An In atom (bonded to 5 O; 3.16 Å from the defect) at interstitial H (charge -1; as a hydroxyl; nearest metals Ga at 2.5 Å, Zn at 2.7 Å, In at 2.7 Å, Zn at 3.1 Å and In at 3.2 Å) in amorphous In-Ga-Zn-O (In:Ga:Zn = 4:1:1) was studied in LAK on r²SCAN geometries (remark: such values missed their lab check, which had only other elements; a learned potential made the glass; it may ionize in a larger cell; metals trap two of the electrons, and in HSE06 such forms are almost never as stable as charge +1), where its ¹¹⁵In nuclear quadrupole coupling constant (C_Q) equals 84 MHz. Platinum on the gallium site in CuAu-type In₀.₅Ga₀.₅As (net spin 1 μB at charge 0 and 0 μB at charge -1) was studied in DD-r²SCAN, where its mass-weighted structural difference ΔQ = (Σ mi ΔR_i²)^½ between charge states 0 and -1 equals 3.83 amu^½ Å and its peak atomic displacement for the 0/-1 charge-state pair equals 0.18 Å. The reaction Ti-O + NH3 → Ti-NH2 + H-O of one molecule with one Ti-O bond in amorphous TiO2 (at one 1.79 Å bond picked for a low product, with the attacked Ti bonded to 5 O, and the leaving O to 2 Ti at an angle of 138° to the bond) was studied in rev-vdW-DF2 on r²SCAN+rVV10 geometries (remark: barely checked against measurements; a learned potential made the glass; other bonds change too; probably about 0.2 eV too low, to judge by coupled cluster on molecules; the search is unsure in glasses with a metal; the attacked bond doesn't fully break), where its TS energy (relative to the isolated molecule and bare glass) equals 1.08 eV and its transition-state energy above the molecule's lowest state beside the bond equals 1.65 eV. Within HSE06, tungsten on the hafnium site in ordered Hf₀.₅Zr₀.₅O₂ in P2₁ (an ordered alloy) is found to have a FWHM at room temperature of the luminescence from hole capture by a centre of charge +1 of 0.66 eV. Within PBE0-D3(BJ)/SMD//B3LYP-D4, the aqueous cleavage of the Si-N bond of Si(NH2)3-NH2 (a cluster model of silicon nitride) by HF with acetic acid (3 further explicit waters, etchant at 1 mol/L, its parts already together, associative path) (remark: this method missed its lab check; in ωB97M-V/SMD it lies below a neighboring minimum, so is no barrier from that side) is found to have a Gibbs free energy of the second transition state (H transfer) relative to the separated reactants at 25 °C of -58.9 kJ mol⁻¹, a relative Gibbs energy of the third transition state (Si-O bond formation, 25 °C, separated reactants = 0) of -40.7 kJ mol⁻¹ and a relative Gibbs energy of TS4 (hydrogen transfer, 25 °C, separated reactants taken as zero) of -53.9 kJ mol⁻¹. A surface Mo atom (bonded to 10 Mo, and to C of the adsorbate; level with the adsorbate-free surface's top heavy atom; one of 2 alike) beside the adsorbed product of the step Et* → CH2=CH2* + H* (earlier: Et is adsorbed alone) on bare Mo(110) (coverage 0.89 per nm²) was studied in PBEsol ΔSCF on r²SCAN+rVV10 geometries (remark: the product may have lower forms), where its binding energy of the Mo 3d5/2 photoemission line (zero at the Fermi level, calibrated using one measured line) equals 227.78 eV and its ΔBE(Mo 3d5/2) vs. the substrate peak equals -0.12 eV. the gas-phase dissociative electron attachment e⁻ + RuEt(CO)2 → RuEt(CO)⁻ + CO was studied in CCSD(T)//ωB97X-D3(BJ) (remark: not checked against measurements; a ground state's spin is unsure), where its thermochemical threshold at 0 K equals 0.66 eV. the gas-phase dissociation LaF → La + F was studied in CCSD(T)//ωB97X-D3(BJ) (remark: not checked against measurements; includes a large, rough spin-orbit shift; spin-contaminated; an atom's spin-orbit lowering may be too small), where its bond cleavage energy at 0 K equals 6.61 eV. Within r²SCAN, boron on the arsenic site in zinc-blende GaAs in F4̄3m (in its lowest form at each charge) is found to have an ε(0/2-) − Ev of 0.05 eV, a pressure coefficient of ε(0/-2) − EV of 2 meV/GPa and a d(EC − ET)/dp, 0/-2 level of 109 meV/GPa. Within r²SCAN+rVV10//rev-vdW-DF2, the elementary step SiH₄* + Cl* → SiH₃* + HCl* on W(110) (remark: not checked against measurements) is found to have a reaction energy for separately adsorbed reactants and products of 2.23 eV. Within LAK on r²SCAN geometries, an O atom (neighbours Zn at 1.98 Å (which has 4 O), In at 2.13 Å (4 O), In at 2.26 Å (6 O), In at 2.34 Å (5 O); 2.13 Å from the defect) at an O vacancy holding one H (charge 0; as H on metal; the missing O was bonded to 1 In, 1 Ga and 2 Zn; nearest metals Zn at 1.9 Å, Ga at 2.0 Å, In at 2.1 Å, Zn at 2.3 Å and Zn at 3.4 Å) in amorphous In-Ga-Zn oxide (In:Ga:Zn = 1:1:2) (remark: not checked against measurements; a learned potential made the glass; it may ionize in a larger cell; this form is never the stable one in HSE06) is found to have a ¹⁷O isotropic hyperfine coupling constant of -63.8 MHz, a ¹⁷O hyperfine coupling Axx (smallest-magnitude principal value) of -52.2 MHz, a principal ¹⁷O hyperfine coupling constant of intermediate magnitude of -52.5 MHz and a ¹⁷O HFC tensor principal value of greatest magnitude of -86.5 MHz. Phosphorus on the silicon site in beta-Si₃N₄ (net spin 1 μB at charge -2 and 0 μB at charge -3) was studied in DD-r²SCAN (remark: it has rearranged away from the named sites; one charge is never the lowest (negative U)), where its ε(2-/3-) − Ev equals 5.32 eV and its Ec − ε(2-/3-) equals 1.63 eV. A Zn atom (bonded to 4 O at 1.92 to 2.00 Å) in amorphous In-Zn oxide (In:Zn = 5:1) (defect-free, quenched sample 2) was studied in HSE06 on r²SCAN geometries (remark: such values missed their lab check; a learned potential made the glass), where its C_Q (e²qQ/h) of ⁶⁷Zn equals -22.0 MHz. Within r²SCAN, a Ga atom (bonded to 4 O; 3.79 Å from the defect) at interstitial H (charge -1; as H on metal; nearest metals In at 1.9 Å, In at 1.9 Å, Zn at 2.9 Å, Ga at 3.1 Å and Zn at 3.7 Å) in amorphous InGaZnO4 (cooled at 270 K/ps) (remark: not checked against measurements; a learned potential made the glass; usually not the lowest form at this charge; without the cell's charged background, about 0.2 eV higher per unit of positive charge; with the core hole its sign may differ) is found to have a Ga 1s XPS binding energy shift (initial-state approximation) referenced to the mean of all Ga sites in the defect-free film of -0.19 eV and a Ga 1s binding energy shift without final-state effects, relative to the same atom in the absence of the defect of -0.10 eV. The reaction Si-O + H2O → Si-OH + H-O of one molecule with one Si-O bond in p-OSG (SiCOH) with 2 CH3 per 3 Si (cell composition Si₂₇C₁₈O₄₅H₅₄) (at one 1.61 Å bond picked for a low transition state, with the attacked Si bonded to 4 O, and the leaving O to 2 Si at an angle of 148° to the bond, before the molecule comes) was studied in r²SCAN+rVV10 (remark: the glass is a bond-switching model), where its Bader charge on the attacked Si atom equals 3.27 e and its Bader charge q(O) of the leaving atom equals -1.64 e. Within RPBE//rev-vdW-DF2, Ti(cyclo[CCHCHCHCH])(N(CH3)2)3 adsorbed on N/Ti-terminated TiN(100) (remark: the same calculation in rev-vdW-DF2 missed its lab check) is found to have a formation energy relative to Ti(s), CH₄(g), NH₃(g) and H₂(g) of 12.80 eV. Within rev-vdW-DF2, Sc₄C₃ in I4̄3d (remark: not checked against measurements) is found to have a free energy of formation at 200 °C from harmonic phonons of -0.617 eV/atom, a free energy of formation at 300 °C from harmonic phonons of -0.616 eV/atom and a free energy of formation at 400 °C from harmonic phonons of -0.615 eV/atom. Within PBEsol, the [0001]-oriented step edge on the (101̄0) face of Ru in P6₃/mmc (unreconstructed, terrace ending in a close pair of planes, one layer high, from the vicinal (4-1-30) surface with terraces 9.4 Å wide, lowest-energy edge termination in PBEsol, whose least coordinated atom is Ru with 7 neighbours) (remark: such dipoles came out smaller than the few measured ones) is found to have an electric dipole moment of one repeat length of step (positive for work function change ΔΦ < 0) of 0.227 D. Within r²SCAN on r²SCAN+rVV10 geometries, a surface Hf atom (bonded to 6 O, and to O of the adsorbate; 1.9 Å below the adsorbate-free surface's top heavy atom) beside reacted HCOOH (split into CHO2 (on Hf) and H (on O)) on hydroxylated monoclinic (1̄11) HfO₂ with surface densities of 2.3 × 10¹⁴ cm⁻² terminal OH, 2.3 × 10¹⁴ cm⁻² bridging OH and 2.3 × 10¹⁴ cm⁻² H₂O (coverage 0.76 per nm²) (remark: other products may be lower) is found to have a Hf Bader charge (ground state) of 2.67 e and a final-state Bader charge of Hf, including the core-hole charge of 2.83 e. The reaction Al(hfac)2* + F* → Al vacancy + AlF(hfac)2(g) at a top Al atom (originally bonded to 5 F) on amorphous form of AlF₃ (1.39 nm² cell) was studied in HSE06-D3(BJ)//r²SCAN+rVV10 (remark: not checked against measurements; crowded by its periodic images; one site of one small amorphous model), where its etch product desorption energy equals 3.39 eV. Within rev-vdW-DF2//r²SCAN+rVV10, the clean Cu(111) surface after uptake of 1.5 S atoms/nm² (0.66 nm² cell) (remark: r2SCAN+rVV10 missed its lab check on level shifts) is found to have a vacuum level relative to the Fermi level of 5.31 eV and a work-function difference, modified minus unmodified surface of 0.25 eV. Within rev-vdW-DF2, MoOBr₃ on Si-terminated hexagonal MoSi₂(101̄1) (remark: the surface itself rearranges; some starts fell apart, so it may be short-lived) is found to have a ΔE_ZPE,ads of 0.02 eV, an adsorbate net charge from Bader charge analysis of -1.97 e, an adsorption-induced work function shift Δφ for a surface area of 1.07 nm² per adsorbate of -0.08 eV and a maximum harmonic vibrational wavenumber of the adsorbate of 600 cm^-1. Within r²SCAN+rVV10, EtSH adsorbed on Si(100)-(2×1), with one OH and one H on each dimer, and every OH on the same side of the row (coverage 0.85 per nm², intact) (remark: not checked against measurements) is found to have an E_ads (negative for stable adsorption) of -0.56 eV. Within rev-vdW-DF2//r²SCAN+rVV10, the reaction H2(g) + C2H5* → H* + C2H6(g) (exchange with a surface group; the molecule's H atom bonds to the surface group's C atom, and the rest of the molecule stays on the surface) at a surface Ga atom on H-passivated GaN(0001), except at the reaction site (H on three top atoms in four, a neighbouring Ga bears H, 1.05 nm² cell) (remark: not checked against measurements) is found to have an E_ads of the unreacted molecule (negative = bound) of -0.17 eV, a reaction energy with both reactants and products at infinite separation of -0.09 eV, a reaction energy excluding product desorption (separated reactants to adsorbed products) of -0.45 eV and a ΔE_des of the gaseous product of 0.36 eV.